DFT results

RPBE//r²SCAN+rVV10 predicts that HF-treated bixbyite Y2O3(111) (bare before treatment, 0.5 HF/nm² adsorbed) (1.94 nm² cell) has a vacuum level shift relative to the unmodified surface, referenced to the electrostatic potential deep in the slab of -0.13 eV.
ωB97M-V//ωB97X-D3(BJ) predicts that the gas-phase abstraction Co(tmeda)Cl2 + H → Co(tmeda)Cl + HCl (tmeda: tetramethylethylenediamine) has a ratio of the Eckart tunneling-corrected to the uncorrected rate constant for the highest TS at 100 °C of 1, a ratio of the Eckart tunneling-corrected to the uncorrected rate constant for the highest TS at 200 °C of 1, a ratio of the Eckart tunneling-corrected to the uncorrected rate constant for the highest TS at 300 °C of 1 and a ratio of the Eckart tunneling-corrected to the uncorrected rate constant for the highest TS at 400 °C of 1.
ωB97X-D3(BJ) gives gaseous TiMeF3⁺ (doublet, cation of: trifluoro(methyl)titanium) a zero point energy (ZPE) of 1.088 eV, a harmonic wavenumber of the lowest-frequency vibration of 47 1/cm and a highest vibrational frequency in the harmonic approximation of 3215 1/cm.
B2GP-PLYP-D3(BJ)//ωB97X-D3(BJ) predicts that gaseous CF3OCF=CF2 (name: perfluoro(methyl vinyl ether)) has a first vertical ionization energy of 10.56 eV, an AIE of 9.49 eV and an adiabatic electron affinity of 0.29 eV.
rev-vdW-DF2 gives *CH2 → *CH + *H on t-WSi2(112) (tetragonal phase, Si-terminated) (remark: this method missed its lab check; the surface itself rearranges) a forward barrier Ea,fwd, referenced to the adsorbed reactant of 0.73 eV.
scalar-relativistic LDA predicts that a pair of neutral Ar and Fe atoms in vacuum (lowest electronic state found, relative to the separate atoms) (remark: not checked against measurements) has an interatomic potential at 0.5 Å of 900.7 eV, an interatomic potential at 0.6 Å of 515.6 eV, an interatomic potential at 0.7 Å of 283.9 eV, an interatomic potential at 0.8 Å of 161.8 eV, an interatomic potential at 0.9 Å of 99.02 eV and an interatomic potential at 1 Å of 64.41 eV.
r²SCAN+rVV10 predicts that ZrO2:Gd (Pca2₁, 6.25% cation-site substitution, 1.56% of O sites vacant for charge balance) ((111) film at +2% biaxial strain, one quasi-random Zr30Gd2O63 cell, single domain, axis 1 the long one and 3 along the polarization as counted from fluorite) (remark: not checked against measurements; functionals disagree widely) has a piezoelectric modulus d33,f of a laterally clamped film along the surface normal of 2.95 pm/V.
r2SCAN gives an In atom (neighbours O at 2.07, 2.10, 2.20, 2.22 and 2.23 Å; H at 2.11 Å; nearest metal Zn at 2.96 Å; 2.07 Å from the defect) at an O vacancy holding two H (charge +1; as two H on metals; the missing O was bonded to 3 In; nearest metals In at 2.1 Å, In at 2.1 Å, In at 2.2 Å, Zn at 3.3 Å and Zn at 3.4 Å) in non-crystalline In-Zn oxide of metal composition In:Zn = 5:1 (remark: a learned potential made the glass; the structure isn't a minimum in HSE06; this method's Ga and In couplings were 30 to 70% too small in two measured radicals; the isotropic part lacks core polarization; this form is never the stable one in HSE06) a ¹¹⁵In isotropic hyperfine coupling constant of -39.1 MHz, a weakest principal hyperfine coupling to the indium-115 nucleus of -37.0 MHz, a middle eigenvalue of the In-115 hyperfine matrix (ordered by magnitude) of -39.0 MHz and a principal value of A(¹¹⁵In) with the largest magnitude of -41.3 MHz.
PBEsol on r²SCAN geometries predicts that a knocked-on nitrogen atom in AlN (P6_3mc, no. 186) (wurtzite structure, bonded to 4 Al, 192-atom cell at 0 K, kicked about 3° off the line of one of its bonds, towards that neighbour, 3° from pointing at a bonded neighbour, 71° from the c axis, on a line that passes 0.1 Å from the Al atom 1.9 Å ahead, one trajectory after a recoil of 39.1 eV) (remark: not checked against measurements) has a trajectory maximum of E_pot − E_pot(perfect crystal) of 27.04 eV.
r2SCAN gives an O atom (bonded to 1 In and 2 Ga; to 2 In and 1 Ga without the defect; 2.46 Å from the defect) at an O vacancy holding one H (charge -1; as H on metal; the missing O was bonded to 2 In and 1 Ga; nearest metals In at 2.0 Å, In at 2.0 Å, In at 3.4 Å, In at 3.4 Å and In at 3.5 Å) in non-crystalline In-Ga oxide of metal composition In:Ga = 3:1 (remark: not checked against measurements; a learned potential made the glass; metals trap two of the electrons, and in HSE06 such forms are almost never as stable as charge +1; without the cell's charged background, about 0.2 eV higher per unit of positive charge; with the core hole its sign may differ) an initial-state O 1s binding energy relative to the average for oxygen in the defect-free film of -0.41 eV and an O 1s BE shift (initial state only, same atom, defective minus pristine) of -0.66 eV.
LAK on r²SCAN geometries gives a Ga atom (bonded to 4 O; 3.34 Å from the defect) at interstitial H (charge +1; as a hydroxyl; nearest metals In at 2.5 Å, In at 2.5 Å, Zn at 2.6 Å, In at 2.7 Å and In at 2.7 Å) in low-density a-InGaZnO4 model with ρ = 4.75 g·cm⁻³ (remark: such values missed their lab check; a learned potential made the glass) a nuclear quadrupole coupling constant C_Q of ⁷¹Ga of -10.4 MHz.
PBEsol gives diffusive transport of titanium along the Σ5[001](310) symmetric tilt GB in molybdenum (bcc) (remark: the same calculation in r2SCAN missed its lab check) an energy of substitutional Ti relative to the lowest-energy Ti configuration there of 0.00 eV, an excess energy of the Ti_Mo–V_Mo defect complex over the most favorable Ti state there of 1.84 eV and a relative energy of the Ti interstitial or interstitialcy, referenced to the most stable Ti state there of 2.06 eV.
transition-state theory on ωB97M-V//r²SCAN+rVV10 gives (cyclopentadienyl)tris(dimethylamido)hafnium adsorbed on a full inhibitor layer of butyl(dimethylamino)dimethylsilane (bound by SiMe2(nBu)(NMe2) + H* → SiC6H15* + C2H7N; 2.5 per nm²) on a-HfO2 with a surface OH coverage of 6.7 per nm² (1.19 nm² cell) (remark: not checked against measurements; one patch of a glass that a learned potential made; with estimated vibrations) a kB T² d ln k_des/dT for molecular desorption at 250 °C of 0.77 eV, a log10 of the molecular desorption rate constant in s⁻¹ at 150 °C of 9.9, a log10 of the molecular desorption rate constant in s⁻¹ at 250 °C of 11.7 and a log10 of the molecular desorption rate constant in s⁻¹ at 350 °C of 12.9.
PBEsol gives wurtzite AlN with Ca on 16.7% of the cation sites and Zr on 16.7% of the cation sites ((0001) film at +2% biaxial strain, one quasi-random Al32Ca8Zr8N48 cell, single domain) (remark: not checked against measurements) a second-order elastic constant C11 of 240 GPa, a second-order elastic constant C12 of 118 GPa, a second-order elastic constant C13 of 108 GPa, a second-order elastic constant C33 of 165 GPa and a second-order elastic constant C44 of 87 GPa.
scalar-relativistic LDA gives a pair of neutral Ge and Br atoms in vacuum (lowest electronic state found, relative to the separate atoms) (remark: not checked against measurements) an interatomic potential at 0.25 Å of 11302.0 eV, an interatomic potential at 0.3 Å of 7323.6 eV, an interatomic potential at 0.35 Å of 4870.7 eV, an interatomic potential at 0.4 Å of 3399.2 eV, an interatomic potential at 0.45 Å of 2429.3 eV and an interatomic potential at 0.5 Å of 1767.6 eV.
binary-encounter-Bethe (BEB) theory on Hartree-Fock orbitals with an ωB97M-V threshold gives gaseous Fe(CO)(NO)2 (name: carbonyldinitrosyliron) (remark: not checked against measurements; its ionization threshold is unsure; Hartree-Fock's electronic state may differ from DFT's; spin-contaminated) a total electron-impact ionization cross section at 10 eV of 0.117 Å², a total electron-impact ionization cross section at 12 eV of 0.401 Å², a total electron-impact ionization cross section at 15 eV of 1.01 Å², a total electron-impact ionization cross section at 20 eV of 2.32 Å², a total electron-impact ionization cross section at 30 eV of 5.37 Å² and a total electron-impact ionization cross section at 50 eV of 8.66 Å².
LAK on r²SCAN geometries gives an O atom (bonded to 1 In and 3 Zn at 1.88 to 2.21 Å) in amorphous In-Zn oxide (In:Zn = 1:3) (defect-free, quenched sample 3) (remark: such values missed their lab check; a learned potential made the glass) a NQCC C_Q for ¹⁷O of -2.74 MHz.
ωB97M-V//ωB97X-D3(BJ) gives gaseous IrI(CO)2⁺ (cation of: dicarbonyliodoiridium) a ground-state spin multiplicity (2S + 1) of 2.
LC-ωPBE-D3(BJ)/SMD//B3LYP-D4 predicts that the oxidation of the Si-Si linkage in Si(SiH3)F2-SiH3 (a molecular model of silicon) in aqueous media with HOCl as the oxidant (3 further explicit waters, etchant at 1 mol/L, multistep oxidation) (remark: this method missed its lab check) has a free energy of activation ΔG_act (25 °C, max. rise from reactants or any prior minimum) of 80.7 kJ mol⁻¹ and a per-bond log10 TST rate (rate in s⁻¹) for 1 M etchant at T = 25 °C of -1.3.
r2SCAN predicts that Os substituting for Ga in β-Ga2O3 (in its lowest form at each charge) (remark: the supercell may bias an open shell's anisotropy; not checked against measurements) has a minimum eigenvalue of the elastic dipole tensor P(q = +2), electron chemical potential at the VBM (positive for a defect that expands the host) of 2.2 eV, a middle principal elastic dipole moment at charge +2, Fermi level at VBM (sign convention: positive expands the crystal) of 5.9 eV and a largest eigenvalue of the defect force-dipole tensor at charge +2, with the Fermi level at the valence band edge (positive when the defect expands the lattice) of 6.1 eV.
rev-vdW-DF2 gives cyclo[CCHCHCHCH]* → cyclo[CCCHCHCH]* + H* on the Si-terminated (110) surface of Mo3Si (remark: not checked against measurements) an energy of reaction with all species adsorbed separately of 0.49 eV.
HISS + transition-state theory with r²SCAN prefactors gives substitutional hydrogen on an oxygen site, H_O, in amorphous indium gallium zinc oxide (In:Ga:Zn = 3:1:2) (mean over sites) (remark: a learned potential made the glass; not checked against measurements; in r2SCAN it would probably ionise first at some sites) a log10(k/s⁻¹) of the lowest-barrier metal-to-metal H hop at 100 °C, q = +1 of -9.1, a log10(k/s⁻¹) of the lowest-barrier metal-to-metal H hop at 250 °C, q = +1 of -2.9 and a log10(k/s⁻¹) of the lowest-barrier metal-to-metal H hop at 400 °C, q = +1 of 0.6.
PBEsol gives w-Al0.67Sc0.33N:(Hf,C) with Hf substituting 2.08% of cations and C substituting 2.08% of anions (stress-free, one quasi-random Al31Sc16HfCN47 cell, single domain) (remark: not checked against measurements) a second-order elastic constant C11 of 293 GPa, a second-order elastic constant C12 of 153 GPa, a second-order elastic constant C13 of 132 GPa, a second-order elastic constant C33 of 172 GPa and a second-order elastic constant C44 of 101 GPa.
r2SCAN predicts that IrIn3 (Pnma) (r2SCAN structure, axes c < a < b) has a ballistic-limit conductance per cross-sectional area, current crossing the (001) plane of 0.362 ×10¹⁵ S/m², a ballistic-limit conductance per cross-sectional area, current crossing the (100) plane of 0.349 ×10¹⁵ S/m², a ballistic-limit conductance per cross-sectional area, current crossing the (010) plane of 0.371 ×10¹⁵ S/m², a ballistic-limit conductance per cross-sectional area, current crossing the (110) plane of 0.336 ×10¹⁵ S/m², a ballistic-limit conductance per cross-sectional area, current crossing the (101) plane of 0.344 ×10¹⁵ S/m² and a ballistic-limit conductance per cross-sectional area, current crossing the (011) plane of 0.351 ×10¹⁵ S/m².
r²SCAN+rVV10 predicts that the band of the Si-Si stretch of SiH bonded to two Cl and Si (mixed with the motion of the slab's own bonds; symmetric Si-Cl stretch of Cl bonded to Si; one mode per cell) at the reacting site after the step SiH2Cl2(g) → SiHCl2* + H* (at the two atoms of one dimer (bare Si and bare Si)) on clean 2×1-reconstructed Si(001) surface (2.4 nm² cell) (remark: the product may have lower forms) has a harmonic vibrational frequency of 450 1/cm.
HSE06-D3(BJ)//r²SCAN+rVV10 gives the reaction O-H* + O-MoCl4* → (O)2MoCl3* + HCl (later ligand exchange; following O-H* + MoCl5 → O-MoCl4* + HCl; the grafted Mo is bonded to one O and one OH of the surface) on amorphous SiO2 with 4.1 OH per nm² (1.45 nm² cell) (remark: not checked against measurements; one patch of a glass that a learned potential made) an energy change of reaction, final state = separated products of 0.85 eV, a reaction energy with products still adsorbed of 0.59 eV and a desorption energy of the gaseous product of 0.26 eV.
rev-vdW-DF2 gives Al(CH3)F2 on Al-terminated RuAl(100) (remark: this method missed its lab check on binding energies) an adsorption free energy in the harmonic approximation at 200 °C and 10 Pa of -1.04 eV, an adsorption free energy in the harmonic approximation at 300 °C and 10 Pa of -0.76 eV and an adsorption free energy in the harmonic approximation at 400 °C and 10 Pa of -0.48 eV.
rev-vdW-DF2 on r²SCAN+rVV10 geometries gives one Ru atom on free-standing monolayer 1H-MoS2 with Nb in place of one Mo (remark: not checked against measurements; assumes that the spin changes freely) a through-sheet diffusion barrier from where the atom lands of 2.99 eV.
r²SCAN on HSE06 geometries gives Ge on Al's site next to interstitial H in alpha-Al2O3 (R-3c) (charge +1, spin 1/2, about C1 symmetry, nucleus: O with 3 Al at 1.84 to 1.96 Å and 1 Ge at 1.94 Å, 1.94 Å from the atom with the most spin) (remark: this charge is never the stable one) a quadrupolar coupling constant χ of oxygen-17 of 2.87 MHz and a local spin population from Voronoi analysis of 0.124 electrons.
HSE06 gives interstitial hydrogen near the interfaces of a HfO2/SiO2 bilayer dielectric on Si(110) (1.7 Å into the amorphous HfO2 from interface 3, the second interface of SiO2 with HfO2, bonded to 1 O at charge +1, bonded to 2 Hf at charge -1) (remark: one site in one model) a net spin magnetic moment in charge state +1 of 0.00 μ_B, a d(H–O), shortest bond of the H atom, q = +1 of 0.961 Å and an intrinsic atomic orbital (IAO) partial charge of H in charge state +1 of 0.40 e.
RPBE//rev-vdW-DF2 gives the elementary step H2O* + Cl* → HCl* + OH* on Ni(111) an Ea relative to separately adsorbed reactants of 1.25 eV.
r²SCAN+rVV10//rev-vdW-DF2 predicts that the reaction of adsorbed AlH3Cl with adsorbed TiCl3 to give adsorbed TiHCl3 and adsorbed AlH2Cl on Al-terminated γ-TiAl(110) (remark: this method puts whole depositions too far uphill; a bond is so stretched that an adsorbate may be little more than its pieces; the energy of spin polarization is rev-vdW-DF2's; the slab's lower magnetic state isn't used) has an energy of reaction with all species adsorbed separately of -0.32 eV.